First-principles data

formula	space group	theory	remark	result
Ag3Zn	C2/m	DFT (r2SCAN)	-	intraband plasma frequency 8.45 eV; r.m.s. Fermi speed 13.3 ×10⁵ m/s; ρ0λ product 9.48 ×10⁻¹⁶ Ω m²; smallest intraband plasma frequency 8.27 eV; maximum plasma frequency 8.64 eV; electrical resistivity times electron mean free path (ρ·λ) for transport along the best axis 9.20 ×10⁻¹⁶ Ω m²
hexagonal Sr₂RuGa₃	P6₃/mmc	DFT (r2SCAN)	-	formation energy -0.4 eV atom⁻¹
orthorhombic TaNbIrPt	Pmmm	DFT (r2SCAN)	-	average partial charge on tantalum by Bader partitioning 1.25 e; average partial charge on niobium by Bader partitioning 1.16 e; average partial charge on iridium by Bader partitioning -1.16 e; average partial charge on platinum by Bader partitioning -1.26 e
hannebachite (Ca₂(SO₃)₂·H₂O)	-	DFT (r2SCAN)	-	effective mass of holes in the a direction 4.9 m0; effective mass of holes in the b direction 5.5 m0; m*h,∥c 12 m0
Ca2Ir3O9	Im-3	DFT (r2SCAN)	-	net magnetization 0.0 μ_B/atom
triclinic W₂(HPO₄)₃(PO₄)	P1	r2SCAN+U	-	net magnetization 0.1 μ_B/atom
monoclinic SrZnIn	C2/m	DFT (r2SCAN)	-	L* 82; CIE 1976 a* coordinate 0.00; CIELAB b* 7; CIE 1976 a,b chroma 7
hexagonal Cs₆AmS₄	P6₃mc	r2SCAN+rVV10	-	net magnetization 0.0 μ_B/atom
tetragonal tin(IV) oxide	I4/m	DFT (r2SCAN)	-	splitting of the top two valence bands 0.00 eV
tetragonal RaBe₂As₂	I4/mmm	DFT (r2SCAN)	-	average partial charge on radium by Bader partitioning 1.39 e; average partial charge on beryllium by Bader partitioning 1.57 e; average partial charge on arsenic by Bader partitioning -2.27 e
orthorhombic V₂Ga	Cmcm	DFT (r2SCAN)	-	average atomic basin volume of vanadium from Bader analysis 12.2 Å^3; average atomic basin volume of gallium from Bader analysis 16.7 Å^3
monoclinic Ba₂Pd₆AuSb	C2/m	DFT (r2SCAN)	-	intraband plasma frequency 2.55 eV; r.m.s. Fermi speed 4.22 ×10⁵ m/s; ρ0λ product 33.1 ×10⁻¹⁶ Ω m²; smallest intraband plasma frequency 2.04 eV; maximum plasma frequency 2.77 eV; electrical resistivity times electron mean free path (ρ·λ) for transport along the best axis 28.1 ×10⁻¹⁶ Ω m²
triclinic Ca₁₁Si₉As₁₆	P1	DFT (r2SCAN)	-	calculated smallest direct gap 1.14 eV
rhombohedral SrMn(SO₄)₂	R-3	r2SCAN+U	-	Mn 3d electron count per atom (filled states) 5.1; band center ε_3d − E_VBM of occupied Mn states -1.92 eV; S 3p electron count per atom (filled states) 1.2; band center ε_3p − E_VBM of occupied S states -7.21 eV; O 2p electron count per atom (filled states) 4.9; band center ε_2p − E_VBM of occupied O states -3.94 eV
Co2MnSi	P4/mmm	DFT (r2SCAN)	-	interband imaginary permittivity ε″ at 3 eV 24; interband imaginary permittivity ε″ at 5 eV 8.5
Ca3Sb4	Fdd2	r2SCAN+rVV10	-	average atomic basin volume of calcium from Bader analysis 15.0 Å^3; average atomic basin volume of antimony from Bader analysis 40.6 Å^3
monoclinic CH₅N₇O₃	C2/c	DFT (r2SCAN)	-	Eg (r2SCAN, no SOC) 3.88 eV
tetragonal AcRuOsSi₂	I-4m2	DFT (r2SCAN)	-	reflectivity (450 nm) 39 %; reflectivity (550 nm) 42 %; reflectivity (633 nm) 40 %; reflectivity (650 nm) 40 %
Ni2MnGa	I4/mmm	DFT (r2SCAN)	-	interband imaginary permittivity ε″ at 3 eV 9.6; interband imaginary permittivity ε″ at 5 eV 7.5
hexagonal Au₃Bi	P6₃/mmc	hybrid DFT (HSE06)	-	calculated Eg (with SOC) 0.00 eV
rhombohedral Na₂PbGeCl₆	R3	r2SCAN+rVV10	-	Ge–Cl nearest-neighbor distance 2.49 Å; Na–Cl nearest-neighbor distance 2.69 Å; Pb–Cl nearest-neighbor distance 2.77 Å
tetragonal La₄Sb₂Te	I-42d	r2SCAN+rVV10	metallic, and in good metals electrons carry most of the heat	Pugh ratio (K/G) 1.98; longitudinal sound velocity 3.85 km/s; shear wave velocity 2.11 km/s; average speed of sound 2.36 km/s; Debye temperature θD 221 K; amorphous limit of the lattice thermal conductivity 0.45 W/(m K)
Ag2Zn8Al3	P2/m	DFT (r2SCAN)	-	resistivity–mean free path product along the worst axis 19.6 ×10⁻¹⁶ Ω m²
hexagonal ScCo₆Ge₄	P-6m2	DFT (r2SCAN)	-	net magnetization 0.0 μ_B/atom
orthorhombic Ag₇SeF₅	Cmcm	DFT (r2SCAN)	-	N(EF) 0.015 per eV per atom
orthorhombic CaAgO₂	Cmmm	DFT (r2SCAN)	-	average partial charge on silver by Bader partitioning 0.83 e; average partial charge on calcium by Bader partitioning 1.56 e; average partial charge on oxygen by Bader partitioning -1.20 e
Sc3Pd4Ge4	Immm	DFT (r2SCAN)	-	interband imaginary permittivity ε″ at 3 eV 15; interband imaginary permittivity ε″ at 5 eV 7.7
HfFeCoSi2	I-4m2	DFT (r2SCAN)	-	interband imaginary permittivity ε″ at 0.5 eV 47; interband imaginary permittivity ε″ at 0.75 eV 35; interband imaginary permittivity ε″ at 1 eV 24; interband imaginary permittivity ε″ at 1.25 eV 25; interband imaginary permittivity ε″ at 1.5 eV 17; interband imaginary permittivity ε″ at 2 eV 15
K3Pm2TbS6	C2/m	r2SCAN+rVV10 shifted to the HSE06 gap	-	n(0) 2.17; clamped-ion dielectric permittivity ε(∞) 4.71; n(589 nm) 2.28; birefringence Δn at long wavelengths 0.114; birefringence at 589 nm 0.145; reciprocal dispersive power 14
orthorhombic Sr₂LaIn₃	Cmmm	DFT (r2SCAN)	-	real part of the dielectric function at 633 nm -9.1; ε″(633 nm) 21
rhombohedral Li₂Zn(CO₃)₂	R-3	r2SCAN shifted to the HSE06 gap	-	photon energy at which the direct absorption coefficient reaches 1 μm⁻¹ 6.67 eV; calculated optical absorption onset relative to Eg 0.92 eV; photon energy at which the direct absorption coefficient reaches 10 μm⁻¹ 7.06 eV; α_direct at λ = 589 nm 0.00 per μm; ideal PCE at 0.5 μm absorber thickness (direct transitions only) 0.0 %
La2Ir4AuSb3	P-4m2	DFT (r2SCAN)	-	average partial charge on lanthanum by Bader partitioning 1.65 e; average partial charge on iridium by Bader partitioning -0.98 e; average partial charge on gold by Bader partitioning -0.47 e; average partial charge on antimony by Bader partitioning 0.36 e